| compound | system | theory | remark | ¹⁷O C_Q [MHz] |
|---|---|---|---|---|
| a-InGaZnO₄ (low density, 5.24 g/cc) | O atom (bonded to 1 In and 2 Ga at 1.85 to 2.08 Å), defect-free, melt-quenched sample 3 | HSE06 on r2SCAN geometries | such values missed their lab check; a learned potential made the glass | 6.34 |